First-principles data

Crystal & Symmetry & Method & Volume [Å³ per atom] \\
\hline
Rb2CuAuC4 & Pmmm & PET-OMat-S (machine-learned potential) & 26.9 \\
Rb2VMnF6 & Fm-3m & PBEsol+U & 15.0 \\